Computed values

Compound; Symmetry; System; Functional; Result
CuAu-ordered GaAlAs2; P-4m2; Ta on Ga's site, an ordered alloy; DD-RSH-CAM; "nearest-neighbour Ta–As distance, charge state +2 2.46 Å; magnitude of the Ta displacement from its lattice site for defect charge +2 0.04 Å; nearest-neighbour Ta–As distance, charge state +1 2.49 Å; magnitude of the Ta displacement from its lattice site for defect charge +1 0.02 Å; nearest-neighbour Ta–As distance, charge state 0 2.51 Å; magnitude of the Ta displacement from its lattice site for defect charge 0 0.02 Å"
ordered In0.75Al0.25As; P-43m; tantalum in an interstitial position (Ta_i), an ordered alloy; HSE06 hybrid DFT; "nearest-neighbour Ta–As distance, charge state +4 2.53 Å; nearest-neighbour Ta–As distance, charge state +3 2.54 Å; nearest-neighbour Ta–As distance, charge state +2 2.58 Å; nearest-neighbour Ta–Al distance, charge state +1 2.79 Å"